Calculated properties

Crystal  Symmetry  Method  Remark  Result
orthorhombic Ni3Ge  #59  r²SCAN  -  ρλ along the worst axis 12.8 ×10⁻¹⁶ Ω m²
orthorhombic Hf3Ni4Ge4  #71  r²SCAN  -  hafnium 5d density of states at the Fermi energy per eV per hafnium atom 0.30; nickel 3d density of states at the Fermi energy per eV per nickel atom 0.41; germanium 4s density of states at the Fermi energy per eV per germanium atom 0.014; germanium 4p density of states at the Fermi energy per eV per germanium atom 0.15
hexagonal YPd2Sn  #194  r²SCAN  -  4d-projected electron count per Y site in the occupied bands 1.9; occupied Y 4d band centre relative to EF -2.53 eV; 4d-projected electron count per Pd site in the occupied bands 9.3; occupied Pd 4d band centre relative to EF -3.29 eV; 5s-projected electron count per Sn site in the occupied bands 1.4; occupied Sn 5s band centre relative to EF -7.90 eV
hexagonal LaPt3Cu2  #191  r²SCAN  metallic, and in good metals electrons carry most of the heat  K/G 2.35; longitudinal speed of sound 4.39 km/s; speed of sound (transverse waves) 2.28 km/s; mean sound velocity vm 2.56 km/s; ΘD 294 K; κ_min 0.74 W/(m K)
monoclinic ordered WTe1.5Se0.5  #6  r2SCAN+rVV10  -  shear modulus 23.7 GPa; elastic modulus (E) 59.6 GPa; Poisson's coefficient ν 0.26; density 9.00 g/cc; bulk modulus B 27.1 GPa; universal elastic anisotropy (AU) 7.7
La3MgIn12  P4/mmm  r²SCAN  -  optical dielectric constant (real part, 633 nm) -22; imaginary relative permittivity (2nk) at 633 nm 24
tetragonal HfZn2Al  #123  r²SCAN  -  ΔHf -0.36 eV atom⁻¹
trigonal K3ErSb2O6  #164  r2SCAN shifted to the HSE06 gap  -  static refractive index n(0) 1.86; optical dielectric constant 3.45; refractive index at 589 nm 1.91; long-wavelength birefringence 0.077; birefringence Δn at 589 nm 0.098; Abbe value 21
ThHTeBr  R3m  r2SCAN + spin-orbit coupling  -  SOC-induced valence-band spin splitting 270 meV; conduction-band spin splitting Δc 32 meV
K2BaNpO5  Immm  r2SCAN+U  -  magnetic moment 0.00 μB per atom
tetragonal Ni3AuZn2  #123  r²SCAN  -  absorptive part of the interband relative permittivity at 0.5 eV 60; absorptive part of the interband relative permittivity at 0.75 eV 55; absorptive part of the interband relative permittivity at 1 eV 40; absorptive part of the interband relative permittivity at 1.25 eV 27; absorptive part of the interband relative permittivity at 1.5 eV 20; absorptive part of the interband relative permittivity at 2 eV 13
hexagonal ZrNb2  #194  r²SCAN  -  shortest Nb–Nb distance 2.71 Å; minimum Zr–Nb interatomic distance 3.20 Å